Within PBE, AlB2P3 (P3m1) (-0.5% uniaxial strain along [0001]) is found to have a lattice parameter a of 3.417 Å, a cell parameter along the c axis of 8.602 Å, a D_calc of 2.702 g/cm^3, a mean nearest-neighbour distance of 2.029 Å, a min. Al–1NN distance of 2.239 Å and a d_max from Al to its first coordination shell of 2.375 Å.
HfZrN₂ (Pmma) ((010)-plane biaxial strain: -3.6%) was studied in r²SCAN, where its lattice parameter a equals 5.256 Å, its lattice constant b equals 3.229 Å, its cell parameter along the c axis equals 5.277 Å, its D_calc equals 11.04 g/cm^3, its mean nearest-neighbour distance equals 2.195 Å and its min. Zr–1NN distance equals 2.197 Å.
Cs₂SiCl₂F₄ (I4/mmm) ((110)-plane biaxial strain: +1%) was studied in r²SCAN, where its lattice parameter a equals 6.952 Å, its cell parameter along the c axis equals 8.470 Å, its D_calc equals 3.576 g/cm^3, its mean nearest-neighbour distance equals 2.178 Å, its min. Si–1NN distance equals 1.683 Å and its d_max from Si to its first coordination shell equals 1.686 Å.
Within PBE, ZrTiSi₂ (P2₁/m) is found to have a lattice parameter a of 5.183 Å, a lattice constant b of 3.723 Å, a cell parameter along the c axis of 6.811 Å, a D_calc of 4.935 g/cm^3, a mean nearest-neighbour distance of 2.550 Å and an angle β between the conventional lattice vectors a and c of 91.18 degrees.
Within PBEsol, Pd₂Ni₂SiGe₃ (Pm) ((001)-plane biaxial strain: +3%) is found to have a lattice parameter a of 5.649 Å, a lattice constant b of 3.590 Å, a cell parameter along the c axis of 5.748 Å, a D_calc of 8.210 g/cm^3, a mean nearest-neighbour distance of 2.396 Å and a min. Ge–1NN distance of 2.402 Å.
Within PBEsol, Ti₃CN₂ (Immm) is found to have a lattice parameter a of 2.993 Å, a lattice constant b of 4.229 Å, a cell parameter along the c axis of 9.000 Å, a D_calc of 5.353 g/cm^3 and a mean nearest-neighbour distance of 2.111 Å.
SnPb₃Se₄ (Pm3̄m) was studied in PBEsol, where its lattice parameter a equals 6.059 Å, its D_calc equals 7.884 g/cm^3 and its mean nearest-neighbour distance equals 3.030 Å.
GeSi₅ (Pm) was studied in PBEsol, where its lattice parameter a equals 6.695 Å, its lattice constant b equals 3.870 Å, its cell parameter along the c axis equals 9.470 Å, its D_calc equals 2.884 g/cm^3, its mean nearest-neighbour distance equals 2.359 Å and its angle β between the conventional lattice vectors a and c equals 90.03 degrees.
GaAl3O6 (Cm) was studied in PBEsol, where its lattice parameter a equals 11.91 Å, its lattice constant b equals 2.942 Å, its cell parameter along the c axis equals 5.686 Å, its D_calc equals 4.238 g/cm^3, its mean nearest-neighbour distance equals 1.818 Å and its angle β between the conventional lattice vectors a and c equals 104.1 degrees.
GeSi₃O₈ (C2) ((001)-plane biaxial strain: +2%) was studied in PBEsol, where its lattice parameter a equals 7.222 Å, its lattice constant b equals 7.214 Å, its cell parameter along the c axis equals 6.983 Å, its D_calc equals 2.601 g/cm^3, its mean nearest-neighbour distance equals 1.644 Å and its min. O–1NN distance equals 1.629 Å.
Pt₄S₃Se₃Te₂ (Pm) (uniaxial strain ∥ [010]: -1.6%) was studied in PBEsol, where its lattice parameter a equals 5.137 Å, its lattice constant b equals 3.689 Å, its cell parameter along the c axis equals 13.03 Å, its D_calc equals 9.206 g/cm^3, its mean nearest-neighbour distance equals 2.466 Å and its min. Pt–1NN distance equals 2.391 Å.
InSbTe₃ (R3m) (uniaxial strain ∥ [112̄0]: -1%) was studied in PBE+D3(BJ), where its lattice parameter a equals 4.273 Å, its cell parameter along the c axis equals 29.30 Å, its D_calc equals 6.702 g/cm^3, its mean nearest-neighbour distance equals 2.978 Å, its min. In–1NN distance equals 2.906 Å and its d_max from In to its first coordination shell equals 3.120 Å.